Compound  System  Functional  Remark  Outward translational energy of desorbed HfO2 (estimated, 41.04 eV recoil) [eV]
rearranged bare m-HfO2 (001)  recoil ejection of Hf from the surface, kick 50° from the outward normal at a random open azimuth to the Hf atom, which has 5 Hf-O bonds to the surface and lies 0.92 Å below the highest atom, 1.06 nm² cell at 0 K  r2SCAN molecular dynamics  not checked against measurements; may be off, as the trajectory didn't conserve energy well  0.13